DFT results

## Ir1 Rh3 S6 (space group P-1), temperature: 900, bands: hse06, carriers: holes, doping: 19
AMSET without the carriers' screening of phonons (r2SCAN's bands fitted to HSE06's, with spin-orbit coupling) results
Seebeck coefficient calculated with AMSET at 900 K and a hole concentration of 10¹⁹ cm⁻³: 454 uV/K

## Al2 Ba3 Sb4 (space group C2/c), temperature: 900, bands: hse06, carriers: holes, doping: 19
AMSET without the carriers' screening of phonons (r2SCAN's bands fitted to HSE06's, with spin-orbit coupling) results
Seebeck coefficient calculated with AMSET at 900 K and a hole concentration of 10¹⁹ cm⁻³: 332 uV/K
AMSET power factor S²σ at optimal hole doping at 900 K: 4.0 μW/(cm K²)
maximum p-type power factor along the best axis at 900 K from AMSET: 7.1 μW/(cm K²)
AMSET p-type PF_best/PF_worst at 900 K and the optimal doping for the best axis: 3.3
peak p-type ZT at 900 K with an assumed lattice thermal conductivity: 0.30

## Al1 Ba3 N3 (space group P2_1/c), temperature: 900, bands: hse06, carriers: holes, doping: 19
AMSET without the carriers' screening of phonons (r2SCAN's bands fitted to HSE06's, with spin-orbit coupling) results
Seebeck coefficient calculated with AMSET at 900 K and a hole concentration of 10¹⁹ cm⁻³: 543 uV/K
AMSET power factor S²σ at optimal hole doping at 900 K: 2.5 μW/(cm K²)
maximum p-type power factor along the best axis at 900 K from AMSET: 3.8 μW/(cm K²)
AMSET p-type PF_best/PF_worst at 900 K and the optimal doping for the best axis: 2.4
peak p-type ZT at 900 K with an assumed lattice thermal conductivity: 0.21

## Ga2Se5 (space group C2), temperature: 900, bands: hse06, carriers: holes, doping: 19
AMSET without the carriers' screening of phonons (r2SCAN's bands fitted to HSE06's, with spin-orbit coupling) results
Seebeck coefficient calculated with AMSET at 900 K and a hole concentration of 10¹⁹ cm⁻³: 478 uV/K
AMSET power factor S²σ at optimal hole doping at 900 K: 3.6 μW/(cm K²)
maximum p-type power factor along the best axis at 900 K from AMSET: 9.3 μW/(cm K²)
AMSET p-type PF_best/PF_worst at 900 K and the optimal doping for the best axis: 13.7
peak p-type ZT at 900 K with an assumed lattice thermal conductivity: 0.28